1. tetragonal Ni<sub>4</sub>ZnAl<sub>3</sub> (P4/mmm, tetragonal), (110) slab, 6.1 Å thin film: GGA-PBEsol computed band gap 0.00 eV
2. tetragonal Ta<sub>10</sub>Ge<sub>5</sub>Si (I422, tetragonal), gallium incorporated on the germanium sublattice (Ga<sub>Ge</sub>) (9-fold site), doped with 20% gallium: r²SCAN density of states within about 0.4 eV of the Fermi level 0.284 states/eV per atom
3. monoclinic Pd<sub>5</sub>CuAl<sub>6</sub> (P2/m, monoclinic): GGA-PBEsol density of states within about 0.4 eV of the Fermi level 0.270 states/eV per atom
4. monoclinic Ag<sub>2</sub>GeTe<sub>3</sub> (Cc, monoclinic), (010) slab, 13.3 Å thin film: HSEsol+SOC ionization potential 5.29 eV
5. hexagonal Nb<sub>3</sub>Te<sub>4</sub> (P6<sub>3</sub>/m, hexagonal), scandium incorporated on the niobium sublattice (Sc<sub>Nb</sub>), doped with 16.7% scandium: WC density of states within about 0.4 eV of the Fermi level 0.497 states/eV per atom
6. H2Cu3O2F4 (P21/c), N substituting for O, 1 in 8: r²SCAN (remark: not the ground state) substitution energy 3.68 eV
7. tetragonal MoPd<sub>3</sub> (I4/mmm, tetragonal), neutral vacancy on the molybdenum sublattice (V<sub>Mo</sub>), 36-atom supercell, Mo-rich conditions: mBEEF (remark: doubtful: it includes the strain energy of another functional's geometry) formation energy 0.69 eV
8. monoclinic MgCrO<sub>4</sub> (C2/m, monoclinic), neutral vacancy on the magnesium sublattice (V<sub>Mg</sub>) (site 2 of 2), supercell size: 24 atoms, reference: pure elements: TM (remark: doubtful: it includes the strain energy of another functional's geometry) formation energy 9.13 eV
9. D022 NbAl<sub>3</sub>, beryllium incorporated on the aluminum sublattice (Be<sub>Al</sub>) (site 2 of 2), 1-in-27 replacement: r²SCAN lattice constant a 3.818 Å, lattice constant c 8.580 Å, mean distance from the doped site to its 12 nearest neighbours 2.770 Å, change in volume per atom -0.820 %
10. ScIn2GaAl3N7 (Cm): r²SCAN density 4.984 g/cm³, mean distance to the nearest neighbour 1.946 Å, lattice constant a 10.90 Å, lattice constant b 3.264 Å, lattice constant c 9.850 Å, β of the conventional cell 95.47 °
11. tetragonal BaCaLa (P4/nmm, tetragonal), (100) slab, 5.9 Å thin film: r²SCAN work function 2.60 eV
12. orthorhombic Zr<sub>4</sub>TiSn<sub>3</sub>O<sub>16</sub> (Pmm2, orthorhombic): r²SCAN formation energy -2.94 eV/atom